Compound, Space group, Case, Functional, Remark, r.m.s. atomic displacement √⟨u²⟩ relative to the lattice sites [Å], "Maximum principal strain across cells, referenced to the volume-matched perfect crystal, with an uncertainty of up to 2 percentage points [%]"
CuAl2, I4/mcm, "randomly placed Zr atoms on Al sites, 6.2 per 100 lattice sites, or 9% of the Al sites", DFT-PBEsol, many defects may have changed form on relaxing; not fully relaxed, 0.22, 1.3
metallic rhodium, Fm-3m, "randomly distributed substitutional Pd on Rh sites, 5.8 defects per 100 lattice sites", DFT-PBEsol, -, 0.02, 0.1
Ta, Im-3m, "randomly placed I atoms on Ta sites, 3.0 per 100 lattice sites", DFT-PBEsol, -, 0.05, 0.3
ruthenium metal, P63/mmc, "randomly distributed substitutional Ge on Ru sites, 3.1 defects per 100 lattice sites", DFT-PBEsol, -, 0.03, 0.2